First-principles data

Calculations on a (10-13)-oriented surface of ZrAgIn in P-6m2 with r2SCAN meta-GGA yield a r²SCAN ΔE_ads(F) of -2.512 eV.
Calculations on a (10-10)-oriented surface of Ti₄GeN₃ in P6₃/mmc with r2SCAN meta-GGA yield a r²SCAN ΔE_ads(F) of -2.105 eV.
Calculations on a (0 1 0)-oriented surface of HfZr₂N in Cmc2₁ with r2SCAN meta-GGA yield a r²SCAN ΔE_ads(F) of -2.983 eV.
With r2SCAN meta-GGA, we obtain for a (2 1 0)-oriented surface of HfCoGe in Pnma (slab: large) a r²SCAN ΔE_ads(F) of -2.103 eV.
Calculations on a (1 1 1)-oriented surface of SmYCo₄ in F-43m with r2SCAN meta-GGA yield a r²SCAN ΔE_ads(F) of -2.538 eV.
With r2SCAN meta-GGA, we obtain for the (001) surface of MgTaN2 in I41/amd a r²SCAN ΔE_ads(F) of -2.023 eV.
With r2SCAN meta-GGA, we obtain for a (11-20)-oriented surface of Zr₆NiGa₂ in P-62m a r²SCAN ΔE_ads(F) of -2.991 eV.
With r2SCAN meta-GGA, we obtain for a (1 0 0)-oriented surface of HfTi₂N in Cmmm a r²SCAN ΔE_ads(F) of -2.958 eV.
Calculations on a (0 0 1)-oriented surface of MnCo₅Al₄ in P4/mmm (slab: large) with r2SCAN meta-GGA yield a r²SCAN ΔE_ads(F) of -2.239 eV.
Calculations on a (2 1 0)-oriented surface of HfNbGe in Pnma with r2SCAN meta-GGA yield a r²SCAN ΔE_ads(F) of -2.507 eV.
With r2SCAN meta-GGA, we obtain for a (10-10)-oriented surface of Zr₂InC MAX phase (slab: large) a r²SCAN ΔE_ads(F) of -2.328 eV.
With r2SCAN meta-GGA, we obtain for a (1 1 0)-oriented surface of dinickel nitride in P4/mmm a r²SCAN ΔE_ads(F) of 0.083 eV.
With r2SCAN meta-GGA, we obtain for a (1 1 1)-oriented surface of HfCo₄Al in F-43m a r²SCAN ΔE_ads(F) of -1.622 eV.
Calculations on a (0 0 1)-oriented surface of Ti₂CrPd in P4/mmm with r2SCAN meta-GGA yield a r²SCAN ΔE_ads(F) of -2.399 eV.
With r2SCAN meta-GGA, we obtain for the (10-1) surface of ZrTa5C6 in C2/m a r²SCAN ΔE_ads(F) of -1.767 eV.
Calculations on the (110) surface of Co2MnSn in Fm-3m with r2SCAN meta-GGA yield a r²SCAN ΔE_ads(F) of -1.013 eV.